Computed values

r2SCAN+rVV10 gives Mg₂Hg₂Te₃Se (No. 5) a modulus of rigidity (G) of 13 GPa and a Young modulus of 36 GPa.

r2SCAN gives anticotunnite lithium oxide a modulus of rigidity (G) of 51 GPa and a Young modulus of 126 GPa. In the lab, Li2O (Fm-3m) shows a Young's modulus of 140 GPa (ceramic).

r2SCAN+rVV10 predicts that Sr₆In₂O (No. 225) has a modulus of rigidity (G) of 13 GPa and a Young modulus of 34 GPa.

r2SCAN predicts that Cu₂CdSiTeS₃ (No. 8) has a modulus of rigidity (G) of 28 GPa and a Young modulus of 74 GPa.

r2SCAN+U predicts that Hf₂GeO₆ (No. 12) has a modulus of rigidity (G) of 115 GPa and a Young modulus of 295 GPa.

r2SCAN+rVV10 predicts that Sc₄Al₂O (No. 139) has a modulus of rigidity (G) of 37 GPa and a Young modulus of 98 GPa.

r2SCAN+rVV10 predicts that Cu3NbTe4 (I-42m) has a modulus of rigidity (G) of 12 GPa and a Young modulus of 33 GPa.

r2SCAN+rVV10 predicts that Sr₄PtO₆ (No. 167) has a modulus of rigidity (G) of 58 GPa and a Young modulus of 147 GPa.